compound, symmetry, system, theory, ΔE_sub [eV]
orthorhombic Ti₇As₂S₂, No. 44, "O_S, 1 of 6 replaced", PBEsol, -0.05